Calculations on the reaction N-SiH2I* + H → N-SiHI* + H2 (hydrogen abstraction by a radical; following N-H* + SiH2I2 → N-SiH2I* + HI; the grafted Si is bonded to one NH of the surface) on β-Si₃N₄(0001) functionalized with 6.0 NH₂ and 6.0 NH per square nanometer (1.50 nm² cell) with rev-vdW-DF2//r²SCAN+rVV10 (remark: not checked against measurements; no saddle was found) yield an overall barrier for reaction and desorption, taken as the largest uphill energy difference from any earlier to any later state of 0.07 eV. With rev-vdW-DF2, we obtain for RuCl₂ on CsCl-type RuSi(110) terminated by both Ru and Si (remark: this method missed its lab check) a ΔEf (vs. Ru(s), HCl(g), H₂(g)) of -1.05 eV. With r²SCAN+rVV10, we obtain for the reaction C2H5O* → C2H5* + O* at a full inhibitor layer of ethanol (bound by EtOH → C2H5O* + ½ H2; 5.7 per nm²) on clean Ru(0001) surface (1.57 nm² cell) (remark: this method missed its lab check on layers' densities and losses; the products may lie far above their lowest places; the reference surface relaxed to a lower form) an energy of reaction to the adsorbed products of 0.29 eV. With r²SCAN-D4 on a saddle from the learned potential OrbMol-v2, we obtain for the gas-phase oxidative addition Ir(EtCp) + H2 → IrH2(EtCp) (remark: not checked against measurements; DFT didn't confirm this saddle; strong spin-orbit coupling is left out) a transition-state electronic energy relative to the separated reactants (triplet path) of 14.5 kJ/mol. Calculations on C-substituted GaAs (F-43m, Ga-site dopant fraction 6.25%, dopant concentration 1.4×10²¹ cm⁻³) (periodic array of neutral dopants, at the undoped r2SCAN lattice, site symmetry -43m) with r2SCAN meta-GGA (remark: not checked against measurements) yield an average distance from C to its nearest neighbors of 2.157 Å, a C displacement from the substitutional site of 0.00 Å and a ⟨dNN⟩ of the replaced atom in the pure host of 2.454 Å. With DD-PBE0, we obtain for one F atom replacing one O atom in amorphous Ga-Zn oxide (Ga:Zn atomic ratio 1:2) (at an O site originally bonded to Ga at 1.89 Å, Zn at 1.96 Å, Zn at 2.01 Å, Zn at 2.02 Å) (remark: a learned potential made the glass; not checked against measurements; one site in one model; the ion has left its site, so it's more like an interstitial near a neutral vacancy) a (+/−) transition level below the conduction band of -0.01 eV. Calculations on an inhibitor layer of pyridine (bound by pyridine → pyridine*) on monoclinic ZrO₂(-111), hydroxylated (4.5 bridging OH per nm²) (1.33 nm² cell, 0.8 molecules per nm²) with r²SCAN+rVV10 (remark: this layer may not form) yield a vacuum-aligned highest occupied level of the slab of -5.80 eV and a lowest unoccupied level of the slab relative to vacuum of -1.92 eV. With r²SCAN+rVV10, we obtain for the reaction Si* + F* + H(Me2amd)(g) → Si(Me2amd)* + HF(g) (Me2amd = N,N'-dimethylacetamidinate) at a top Si atom (originally bonded to 3 O and 1 F) on a-SiO₂ surface, F surface density 4.1 nm⁻² (1.45 nm² cell) (remark: not checked against measurements; a state may be metastable; one patch of a glass that a learned potential made) a reaction energy of the ligand's uptake of 0.53 eV. With detailed balance with unit sticking on rev-vdW-DF2, we obtain for CH₃NC(CH₃)NCH₂ adsorbed on the Ir(111) surface (remark: this method missed its lab check on binding energies) a desorption rate constant at 200 °C, log10(k/s⁻¹) of -14.9, a desorption rate constant at 300 °C, log10(k/s⁻¹) of -9.0 and a desorption rate constant at 400 °C, log10(k/s⁻¹) of -4.8. Calculations on CoSi2 [Fm-3m] (fluorite-type structure, in uniaxial strain normal to (111), lateral lattice held) with r2SCAN meta-GGA yield a smallest Christoffel matrix eigenvalue ρv² over all directions at 18% tensile strain of 41.3 GPa and a smallest Christoffel matrix eigenvalue ρv² over all directions at 24% tensile strain of 39.7 GPa. With RPBE//r²SCAN+rVV10, we obtain for the reaction pyrrole → C4H4N* + H* (by C-H scission) on clean Cu(111) surface (0.88 nm² cell) (remark: r2SCAN+rVV10 missed its lab check on barriers) a barrier height measured from the adsorbed state of 1.41 eV and a transition-state energy relative to the separated reactants of 1.78 eV. With transition-state theory on r²SCAN+rVV10, we obtain for the reaction O-H* + MoCl5 → O-MoCl4* + HCl at a full inhibitor layer of aniline (bound by aniline + OH* → C6H6N* + H2O; 4.5 per nm²), less one molecule per cell, on a-Al₂O₃ with an OH site density of 7.2 sites/nm² (1.11 nm² cell, gas at 10 Pa) (remark: not checked against measurements; a surface atom is drawn up, over an unknown barrier; an unconfirmed saddle; one patch of a glass that a learned potential made; the slab has a lower form; with estimated vibrations) a log10(A / s⁻¹) for the reaction from the adsorbed state at 400 °C of 10.3 and a log10(k/s⁻¹) from the adsorbed state at 400 °C of -3.7. Calculations on the reaction MoF* + H* → Mo* + HF* on Mo(111) with r²SCAN+rVV10//rev-vdW-DF2 (remark: this method puts whole depositions too far uphill) yield a ΔE of reaction with adsorbates at infinite separation of 2.02 eV. Calculations on the aqueous cleavage of the Si-C bond of SiF-CH2 at a corner of the cage Si4(CH2)6, whose other corners bear H (a cluster model of SiC) by water (3 further explicit waters, in pure water, an alternative to the lowest path found, associative path) with ωB97M-V/SMD//B3LYP-D4 (remark: this method missed its lab check) yield a Gibbs energy of activation at 25 °C taken as the largest increase from the reactants or any preceding minimum of 198.7 kJ/mol. With rev-vdW-DF2, we obtain for CCC on Si-terminated NbSi₂(10-12) (remark: the surface itself rearranges) a q_Bader(ads) of -2.57 e, a ΔΦ (after minus before adsorption) at one adsorbate per 1.53 nm² of -0.10 eV and a largest harmonic frequency of the adsorbed species of 1596 cm⁻¹. With HISS, we obtain for nitrogen vacancy near the interface of silicon (001) with Si₄O₅N₂ (3.7 Å into the amorphous Si4O5N2 from interface 2, at a site bonded to 3 Si, Fermi level at the VBM of Si, against N2 molecules) (remark: one site in one model; the defect moves or rebonds away from this site; not checked against measurements) a defect formation energy E_f for q = +1 of 3.36 eV. With binary-encounter-Bethe (BEB) theory on Hartree-Fock orbitals with an ωB97M-V threshold, we obtain for gaseous Ti(SiMe3)Cl3 (name: trichloro(trimethylsilyl)titanium) (remark: not checked against measurements; Hartree-Fock's electronic state may differ from DFT's) a maximum total electron-impact ionization cross section of 23.6 Å² and a peak position of the electron-impact ionization cross section of 72 eV. With ωB97M-V//PBE0-D3(BJ), we obtain for the gas-phase reaction Ir(allyl)(cod) → Ir(cod) + allyl (cod: 1,5-cyclooctadiene) (remark: not checked against measurements) a bond dissociation enthalpy, ΔH_298 of 381.1 kJ/mol, a reaction free energy at 298 K and 1 bar of 323 kJ/mol, a reaction free energy at 500 K and 1 bar of 282 kJ/mol and a reaction free energy at 700 K and 1 bar of 241 kJ/mol. With rev-vdW-DF2, we obtain for the C(CHCH)CHCHCHCH ring adsorbed on Rh(111) a shortest adsorbate-to-substrate C–Rh bond distance of 2.01 Å and a maximum C–C bond distance in the adsorbate of 1.48 Å. With LAK + Boltzmann transport with a constant mean free path, we obtain for tetragonal Cu₄La₃O₂P₄ [I4/mmm] (r2SCAN structure) (remark: the same calculation in r2SCAN missed its lab check; may not be converged; so anisotropic that a polycrystal's value can lie far from the mean) a Hall carrier density at 295 K from the absolute value of the average Hall coefficient of 0.584 ×10²² cm⁻³ and a Hall mobility at 295 K normalized to a 1 nm mean free path of 3.13 cm² V⁻¹ s⁻¹. Calculations on an O atom (bonded to 2 In and 1 Zn; 3.18 Å from the defect) at interstitial H (charge +1; as a hydroxyl; nearest metals In at 2.6 Å, Ga at 2.6 Å, In at 3.0 Å, Ga at 3.0 Å and Zn at 3.5 Å) in underdense amorphous InGaZnO₄ of density 5.53 g/cm³ with r2SCAN meta-GGA (remark: such values missed their lab check; a learned potential made the glass; includes a lasting rearrangement of the glass) yield a ¹⁷O NMR quadrupolar coupling parameter C_Q of 5.61 MHz and an EFG asymmetry parameter η of 0.31. Calculations on an O atom (bonded to 2 Ga and 1 Zn; 2.81 Å from the defect) at an O vacancy holding one H (charge -1; as H on metal; the missing O was bonded to 2 Ga and 2 Zn; nearest metals Ga at 1.1 Å, Ga at 1.7 Å, Zn at 2.5 Å, Ga at 3.2 Å and Zn at 3.4 Å) in amorphous ternary oxide containing gallium and zinc in a mole ratio of 2 to 1 with LAK on r²SCAN geometries (remark: such values missed their lab check; a learned potential made the glass; metals trap two of the electrons, and in HSE06 such forms are almost never as stable as charge +1; includes a lasting rearrangement of the glass) yield a ¹⁷O NMR quadrupolar coupling parameter C_Q of 4.78 MHz. With r2SCAN meta-GGA, we obtain for [001](100) slip in monoclinic gallium(III) oxide [C2/m] (between atomic planes 1.82 Å apart, axes b < c < a) (remark: not checked against measurements) an unstable stacking fault energy γ_usf with relaxation only normal to the slip plane of 1535 mJ/m², a fractional slip displacement at the energy maximum, relaxed only along the plane normal of 0.72 and a maximum restoring stress, relaxation along the plane normal only of 22.18 GPa. Calculations on the gas-phase dissociative electron attachment e⁻ + SiF3(hfac) → SiF2(hfac) + F⁻ (hfac: hexafluoroacetylacetonato) with ωB97M-V//ωB97X-D3(BJ) (remark: not checked against measurements) yield a 0 K thermochemical threshold energy of 1.12 eV. Calculations on H in an interstitial position in gallium phosphide (charge 0, spin 1/2, about C3v symmetry, nucleus: Ga with 4 P at 2.36 Å, 3.87 Å from the atom with the most spin, mean of 3 alike) with r²SCAN on HSE06 geometries (remark: this charge is never the stable one) yield a spin-up minus spin-down electron count in the atom's Voronoi cell of 0.014 electrons. With LDA on r²SCAN+rVV10 geometries, we obtain for a vacuum-separated HfO₂ (001) slab containing 6 cation planes and constructed from the non-centrosymmetric orthorhombic structure (space group Pca2_1) (polar axis c, 1×2 cell, with 2 × (OH⁻ added on the positive face and H⁺ added on the negative face), doped with 1 Ti for Hf per 52 Å² cell, dopants in the outermost cation layer at the polarization's positive face) (remark: not checked against measurements; sensitive to the arrangement of H) a doping-induced change in the vacuum level difference (positive polar surface minus negative polar surface) of -0.11 eV. With PBEsol on r²SCAN+rVV10 geometries, we obtain for a superlattice of alternating (001) layers of perovskite SrTiO₃ and BaZrO₃ (3 and 1 cation planes in turn, stress-free, space group Pc, pseudocubic axes a ≤ b) (remark: not checked against measurements) an average BEC of O along a of -2.92 e, an average Z*bb(O) of -2.92 e and an average c-axis Born charge of oxygen of -3.09 e. With RPBE + transition-state theory with r²SCAN vibrations, we obtain for tetragonal dizirconium silicide [I4/mcm] (0.2 at.% excess Si) (remark: the same calculation in r2SCAN missed its lab check on diffusion in compounds; a lower path may exist) an Ea(Zr, ∥ c, 300 °C) for net transport, non-tracer of 3.61 eV, a base-10 logarithm of the net-transport diffusion coefficient of zirconium along [001], as distinct from its tracer value, in cm²/s at 100 °C of -52.8, a base-10 logarithm of the net-transport diffusion coefficient of zirconium along [001], as distinct from its tracer value, in cm²/s at 300 °C of -35.7 and a base-10 logarithm of the net-transport diffusion coefficient of zirconium along [001], as distinct from its tracer value, in cm²/s at 400 °C of -31.0. Calculations on the reaction of aqueous OH⁻ with Si(SiH₃)₃-F (a cluster model of Si after halogen etching) that breaks the Si-F bond (6 further explicit waters, etchant at 1 mol/L, associative path) with ωB97M-V/SMD//B3LYP-D4 (remark: this method missed its lab check; in ωB97M-V/SMD it lies below a neighboring minimum, so is no barrier from that side) yield a first transition-state free energy with respect to infinitely separated reactants (silicon–oxygen bond formation and hydrogen transfer, 25 °C) of 7.6 kJ/mol. With PBE0-D3(BJ)/SMD//B3LYP-D4, we obtain for the aqueous reaction H2O2 + GeH2(SiH3)2 → H2O + GeH(OH)(SiH3)2 (undissociated molecules at 1 mol/L in pure water, no explicit solvent) (remark: checked against only a few measurements) a reaction free energy at 25 °C of -341.7 kJ/mol. Calculations on the aqueous conversion of [CoCl4(H2O)2]⁻ (octahedral, singlet) to [CoCl4]⁻ (tetrahedral, quintet) (balanced by liquid water) with PBE0-D3(BJ)/SMD//B3LYP-D4 with no outer waters (remark: not checked against measurements; a closed shell was kept, though an open one is lower; a structure keeps a stray imaginary mode) yield a ΔG⦵ at 25 °C of -79.3 kJ/mol. With r²SCAN+rVV10, we obtain for initially clean Al(111) after adsorption of 3.6 Br atoms per nm² (0.83 nm² cell) a number of back bonds broken in the simulation cell of 0.0.